Calculated properties

[DFT-r2SCAN] Y2Pd4GaSi3 (space group P-4m2, no. 115): real part of the relative permittivity at 633 nm = -4.2, imaginary part of the dielectric function at 633 nm = 12